Computed values

| compound | space group | method | elastic constant C33 [GPa] | elastic constant C44 [GPa] | Poisson's ratio (Hill average) | longitudinal speed of sound in a polycrystal [km/s] | transverse speed of sound in a polycrystal [km/s] | elastic Debye temperature [K] |
|---|---|---|---|---|---|---|---|---|
| Nb₄RuMo₃ intermetallic | P4/mmm | PBEsol | 418.6 | 69.21 | 0.334 | 6.031 | 3.010 | 398.1 |
| SrTiN2 | R-3m | LDA | 439.0 | 133.9 | 0.219 | 8.028 | 4.815 | 688.0 |
| tantalum nickel phosphide TaNiP | P6₃/mmc | HSE06 | 332.1 | 133.3 | 0.313 | 5.852 | 3.055 | 431.5 |
| Ba₂Rh intermetallic | P6₃mc | HSE12 | 11.29 | 2.51 | 0.300 | 1.978 | 1.057 | 99.46 |